First-principles data

Within BEEF-vdW against the same mixture, Ti2NiP2 [Pmn21] (compare: mixture) is found to have a reaction energy for formation from competing phases with the BEEF-vdW functional of 52 meV per atom.
rhombohedral Ru₂Os₅B₄ [R3̄m] was studied in r²SCAN, where its mass density equals 16.06 g/cm³, its E_hull (compound itself excluded from the hull) equals 44 meV per atom, its cohesion energy equals 7.27 eV per atom and its electronic DOS g(E_F) equals 0.33 per eV per atom.